Within GGA-PBEsol, Y on Ru's site in hcp Ru [P63/mmc] (remark: this method missed its lab check) is found to have an algebraically smallest eigenvalue of Pij, the elastic dipole tensor (positive if the crystal expands) of 17.7 eV, an intermediate eigenvalue of the elastic dipole tensor (positive for lattice expansion) of 17.7 eV and a highest principal component of the elastic dipole tensor, P_max (positive for expansion of the host) of 24.5 eV.

an O vacancy with added 2 F near the interface of amorphous SiO2 on amorphous InGaZnO4 (1.3 Å into the amorphous InGaZnO4 from interface 1) was studied in HSE06 (remark: one site in one model; not checked against measurements), where its Eb relative to 2 free F atoms (positive if bound), at fixed charge q = 0 equals 9.18 eV.

Within ωB97M-V//ωB97X-D3(BJ), gaseous WSCl3 (name: trichlorosulfidotungsten) is found to have a proportion of W 5d character in the vertically ionised molecular orbital of 62 %, a proportion of Cl 3p character in the vertically ionised molecular orbital of 28 %, a proportion of S 3p character in the vertically ionised molecular orbital of 7 %, a residual weight of the vertically ionized orbital after projecting out the occupied free-atom shells of 4 % and a root-mean-square orbital radius r_rms of the electron removed by vertical ionization of 1.7 Å.

GaN (P63mc) at a doping level of 1.2×10²¹ cm⁻³ (2.78% substitution of Ga by Mg) (periodic charge-neutral doping, pristine r2SCAN lattice constants, SOC not included) was studied in LAK on r2SCAN geometries (remark: the same calculation in HSE06 missed its lab check), where its c-axis optical mass m*_opt (undoped host, rigid bands, same hole concentration) equals 1.47 m_0 and its rigid-band in-plane (⊥ c) optical effective mass of the undoped host at the same hole density equals 1.45 m_0.

Within transition-state theory on RPBE//r2SCAN+rVV10, the etch step (*Ge)2(*GeBr)GeBr + Br2(g) → (*Ge)2GeBr2 + *GeBr2 (Br2 breaking the Ge-Ge dimer bond) on germanium (100) surface in the 2×1 reconstruction with one bromine atom at each end of every dimer (computational cell spanning 1.28 nm² in the surface plane) (remark: r2SCAN+rVV10 missed its lab check on barriers; a lower path may exist) is found to have a log₁₀ of the barrier-crossing rate (s⁻¹ per free site) from the gas phase at 25 °C and 1 Torr of -19.7, a log₁₀ of the barrier-crossing rate (s⁻¹ per free site) from the gas phase at 250 °C and 1 Torr of -10.3 and a log₁₀ of the barrier-crossing rate (s⁻¹ per free site) from the gas phase at 600 °C and 1 Torr of -5.2.

the gas-phase ion-pair formation e⁻ + ReCl2 → ReCl⁺ + Cl⁻ + e⁻ was studied in r2SCAN-D4//ωB97X-D3(BJ) (remark: not checked against measurements), where its thermodynamic threshold (T = 0 K) equals 8.86 eV.

Cd on Zr's site in ZrO2 [P42/nmc] was studied in HSE06 (remark: this charge state isn't settled), where its nearest-neighbour Cd–O distance, charge state +2 equals 2.23 Å, its off-centre displacement of the Cd atom at charge +2 equals 0.04 Å, its nearest-neighbour Cd–O distance, charge state 0 equals 2.21 Å, its off-centre displacement of the Cd atom at charge 0 equals 0.04 Å, its nearest-neighbour Cd–O distance, charge state -2 equals 2.22 Å and its off-centre displacement of the Cd atom at charge -2 equals 0.00 Å.

Within PBEsol on rescaled r2SCAN geometries, a free-standing 0.8 nm diameter [111] nanowire of Rh [Fm-3m] (24 atoms per repeat, 300 K, current along the wire) (remark: not checked against measurements) is found to have a conductance in the ballistic limit (Fermi energy shifted by -0.2 eV) of 4.34 G₀, a conductance in the ballistic limit (Fermi energy shifted by -0.1 eV) of 3.51 G₀, a conductance in the ballistic limit (Fermi energy shifted by +0.1 eV) of 5.82 G₀ and a conductance in the ballistic limit (Fermi energy shifted by +0.2 eV) of 6.18 G₀.